With PET-OMat-S (machine-learned potential), we obtain for Pd2PtFe5 (space group Cmmm) a polycrystalline shear modulus in the Voigt-Reuss-Hill approximation of 55.54 GPa, a Young's modulus (Voigt–Reuss–Hill average) of 147.7 GPa, a νH of 0.330, a longitudinal wave velocity of the polycrystalline aggregate of 4.537 km s⁻¹, a speed of sound (shear waves, polycrystal) of 2.285 km s⁻¹ and a ΘD (elastic) of 321.1 K.

With PET-OMat-S (machine-learned potential), we obtain for strontium arsenide (space group P-3m1, #164) (remark: doubtful: it relaxed to a cell whose proportions differ from the given one's by over 8%) a polycrystalline shear modulus in the Voigt-Reuss-Hill approximation of 12.99 GPa, a Young's modulus (Voigt–Reuss–Hill average) of 33.64 GPa, an elastic stiffness constant C11 of 59.13 GPa, an elastic stiffness constant C12 of 26.81 GPa, an elastic stiffness constant C13 of 26.32 GPa and an elastic stiffness constant C33 of 22.46 GPa.

Calculations on Ni3PtAu2Cu9 (space group Cm) with PET-OMat-S (machine-learned potential) yield a polycrystalline shear modulus in the Voigt-Reuss-Hill approximation of 53.09 GPa, a Young's modulus (Voigt–Reuss–Hill average) of 143.2 GPa, a νH of 0.348, a longitudinal wave velocity of the polycrystalline aggregate of 4.462 km s⁻¹, a speed of sound (shear waves, polycrystal) of 2.154 km s⁻¹ and a ΘD (elastic) of 307.1 K.

Calculations on Hf5Au3 (space group P4/mmm, #123) with PET-OMat-S (machine-learned potential) yield a polycrystalline shear modulus in the Voigt-Reuss-Hill approximation of 44.98 GPa, a Young's modulus (Voigt–Reuss–Hill average) of 120.9 GPa, an elastic stiffness constant C11 of 182.3 GPa, an elastic stiffness constant C12 of 83.94 GPa, an elastic stiffness constant C13 of 117.4 GPa and an elastic stiffness constant C33 of 158.6 GPa.

Calculations on Ga2BNP2 (space group Cm, #8) with SevenNet-l3i5 (machine-learned potential) yield a polycrystalline shear modulus in the Voigt-Reuss-Hill approximation of 43.19 GPa, a Young's modulus (Voigt–Reuss–Hill average) of 112.2 GPa, a νH of 0.299, an empirically predicted hardness HV of 6.522 GPa, a longitudinal wave velocity of the polycrystalline aggregate of 5.836 km s⁻¹ and a speed of sound (shear waves, polycrystal) of 3.125 km s⁻¹.

Calculations on antimony (space group Pm-3m, #221) with MACE-MPA-0 (machine-learned potential) yield a polycrystalline shear modulus in the Voigt-Reuss-Hill approximation of 24.23 GPa, a Young's modulus (Voigt–Reuss–Hill average) of 61.93 GPa, an elastic stiffness constant C11 of 125.9 GPa, an elastic stiffness constant C12 of 6.81 GPa, an elastic stiffness constant C44 of 11.90 GPa and a νH of 0.278. In the lab, Sb (A7, R-3m) shows a shear modulus of 20.7 GPa. In the lab, Sb (R-3m) shows a Young's modulus of 77.9 GPa (298 K) and a Poisson's ratio of 0.33 (293 K).

With PBEsol, we obtain for In2GaBSb4 (space group I-42m, #121) a polycrystalline shear modulus in the Voigt-Reuss-Hill approximation of 27.79 GPa, a Young's modulus (Voigt–Reuss–Hill average) of 71.12 GPa, an elastic stiffness constant C11 of 78.36 GPa, an elastic stiffness constant C12 of 39.38 GPa, an elastic stiffness constant C13 of 41.11 GPa and an elastic stiffness constant C33 of 84.25 GPa.

With MACE-MPA-0 (machine-learned potential), we obtain for TaIrCo2 (space group Amm2, #38) a polycrystalline shear modulus in the Voigt-Reuss-Hill approximation of 113.6 GPa, a Young's modulus (Voigt–Reuss–Hill average) of 299.1 GPa, a νH of 0.317, a longitudinal wave velocity of the polycrystalline aggregate of 5.251 km s⁻¹, a speed of sound (shear waves, polycrystal) of 2.720 km s⁻¹ and a ΘD (elastic) of 382.8 K.

With PET-OMat-S (machine-learned potential), we obtain for Nb3V5Pt (space group Imm2, #44) a polycrystalline shear modulus in the Voigt-Reuss-Hill approximation of 42.31 GPa, a Young's modulus (Voigt–Reuss–Hill average) of 117.9 GPa, a νH of 0.394, a longitudinal wave velocity of the polycrystalline aggregate of 5.248 km s⁻¹, a speed of sound (shear waves, polycrystal) of 2.198 km s⁻¹ and a ΘD (elastic) of 297.8 K.

With PET-OMat-S (machine-learned potential), we obtain for Co2AuCuSn4 (space group P-3m1, #164) a polycrystalline shear modulus in the Voigt-Reuss-Hill approximation of 36.85 GPa, a Young's modulus (Voigt–Reuss–Hill average) of 98.02 GPa, an elastic stiffness constant C11 of 135.2 GPa, an elastic stiffness constant C12 of 83.80 GPa, an elastic stiffness constant C13 of 64.63 GPa and an elastic stiffness constant C33 of 168.2 GPa.

With MACE-MPA-0 (machine-learned potential), we obtain for Sc6MnTeSe (space group P-62m, #189) a polycrystalline shear modulus in the Voigt-Reuss-Hill approximation of 30.79 GPa, a Young's modulus (Voigt–Reuss–Hill average) of 78.96 GPa, an elastic stiffness constant C11 of 94.45 GPa, an elastic stiffness constant C12 of 46.07 GPa, an elastic stiffness constant C13 of 41.85 GPa and an elastic stiffness constant C33 of 95.12 GPa.

With PBEsol, we obtain for NaHg2GaO4 (space group I-42m, #121) a polycrystalline shear modulus in the Voigt-Reuss-Hill approximation of 14.76 GPa, a Young's modulus (Voigt–Reuss–Hill average) of 41.68 GPa, an elastic stiffness constant C11 of 110.5 GPa, an elastic stiffness constant C12 of 76.11 GPa, an elastic stiffness constant C13 of 77.29 GPa and an elastic stiffness constant C33 of 74.35 GPa.